First-principles data

* ZrRh2IrB (P4/mmm): r2SCAN Bader partial charge averaged over Zr sites 1.90 e, Bader partial charge averaged over Rh sites -0.52 e, Bader partial charge averaged over Ir sites -0.90 e, Bader partial charge averaged over B sites 0.04 e
* La1 Rh1 Te1 (P63/mmc, No. 194): r2SCAN unscreened free-electron (Drude) plasma energy 2.15 eV, lowest principal unscreened plasma frequency 1.29 eV, lowest plasmon energy 13.61 eV, fraction of incident sunlight absorbed by an opaque specimen 55 %, daylight transmission at 10 nm thickness 24 %, width of the hyperbolic frequency range 0.15 eV
* Pd5 Sc3 (Cmmm, No. 65): r2SCAN volume per atom 16.8 Å³/atom
* Ag2 Br6 Ce1 Tl1 (R3, No. 146): r²SCAN+U VB effective density of states at 300 K 1.4e+21 cm^-3, energy separation to the next valence band of the same spin 0.00 eV, magnitude of the VBM offset between spin channels 0.01 eV
* CeCo9Ga4 (I4/mcm): r2SCAN principal component of the electric field gradient at the gallium site -4.97 ×10²¹ V/m², η_Q(Ga) 0.40, Ga quadrupolar coupling constant C_Q (absolute value) 20.6 MHz, position of the highest-frequency peak in the gallium NQR spectrum 10.5 MHz
* Cs2 F10 H4 Sn1 (P21/c, No. 14): r2SCAN volume per atom 15.3 Å³/atom
* Ni3 Ta1 Ti1 (C2/m, No. 12): r2SCAN occupation n_3d per Ti atom 2.9, Ti 3d-band center vs. E_F (occupied states) -2.53 eV, occupation n_5d per Ta atom 4.2, Ta 5d-band center vs. E_F (occupied states) -3.05 eV, occupation n_3d per Ni atom 8.8, Ni 3d-band center vs. E_F (occupied states) -2.55 eV
* V(PO4)F (C2/c): r²SCAN+U conduction-band effective mass at 22° from the c axis 1.6 m₀, effective mass of conduction electrons along a direction inclined 22° to the reciprocal lattice vector a* 2.7 m₀, electron effective mass along the b axis 6.2 m₀
* Hg2 Se4 Sn1 (I-4, No. 82): r²SCAN+rVV10 average electron effective mass 0.09 m₀
* La3 Ni2 Ru1 (P4/mmm, No. 123), 99Ru Mössbauer parameters: r2SCAN isomeric shift of ruthenium referred to Ru metal -0.04 mm/s, Ru Mössbauer quadrupole coupling constant e²qQ 0.23 mm/s, principal component of the electric field gradient at the ruthenium site 3.00 ×10²¹ V/m², η_Q(Ru) 0.00
* B4 Ta2 V1 (Immm, No. 71): r2SCAN shear modulus of elasticity 221 GPa, tensile modulus 530 GPa, Poisson's ratio (μ) 0.20, volumetric mass density 11 g cm⁻³, hydrostatic bulk modulus 294 GPa, Ranganathan–Ostoja-Starzewski anisotropy index 0.08
* NpSnCl5 (P21/m): r²SCAN+rVV10 shifted to the HSE06 gap E_onset (direct absorption, α = 1/μm) 3.16 eV, computed offset of the absorption onset above the band gap 0.15 eV, E_onset (direct absorption, α = 10/μm) 4.71 eV, direct absorption coefficient at 589 nm 0.00 per μm, photovoltaic efficiency limit of a 0.5 μm film from direct optical transitions 2.9 %
* Hf1 Mn1 Te4 (P2/m, No. 10): r²SCAN+rVV10 density of states at the Fermi level with spin-orbit coupling 0.43 per eV per atom
* Dy3 Ga9 Pd2 (Immm, No. 71): r2SCAN Im ε_inter at ħω = 0.5 eV 64, Im ε_inter at ħω = 0.75 eV 42, Im ε_inter at ħω = 1 eV 32, Im ε_inter at ħω = 1.25 eV 33, Im ε_inter at ħω = 1.5 eV 33, Im ε_inter at ħω = 2 eV 34
* Fe3 Ni3 Pt2 (Pmmm, No. 47): r2SCAN enthalpy of formation -0.24 eV atom⁻¹
* O5 Os2 (C2/c, No. 15): r2SCAN net magnetization 0.00 μB/atom